Computed values

- RhPd6Pt2 (Immm): PET-OMat-S (machine-learned potential) formation energy 0.00 eV per atom
- Ta3Mo (C2/m), (100) surface, 9.2 Å film: r2SCAN mean nearest-neighbour (NN) spacing 2.714 angstrom, film thickness (nucleus to nucleus) 6.740 angstrom, minimum distance between any two atoms 2.693 angstrom
- Co4PtAl5 (P4/mmm), neutral Co-on-Al antisite (site 3 of 3), 40-atom cell: r2SCAN electronic DOS in a window of about ±0.4 eV centered on the Fermi energy 0.362 states/eV per atom, spin polarization around the Fermi energy 9.19 %, total spin magnetic moment of the cell 10.78 Bohr magnetons, largest single-site spin moment (m_max) 2.223 Bohr magnetons
- trigonal TaPt3S4Se4 (P3m1, #156), neutral vacancy on the Pt sublattice (site 1 of 3), supercell of 36 atoms: LDA electronic DOS in a window of about ±0.4 eV centered on the Fermi energy 0.441 states/eV per atom